First-principles data

r²SCAN run on InP in F-43m, ordered alloy with Be substituting for 1 of 8 In atoms, neutral In7BeP8 cell of symmetry F-43m, in tension along [111], other stresses relaxed finished: distance between the Be-P neighbours that the load stretches most (at 20% tensile strain) = 3.867 Å, distance between the Be-P neighbours that the load stretches most (at 20.6% tensile strain) = 3.914 Å, distance between the Be-P neighbours that the load stretches most (at 21.2% tensile strain) = 3.957 Å, distance between the Be-P neighbours that the load stretches most (at 22.5% tensile strain) = 4.054 Å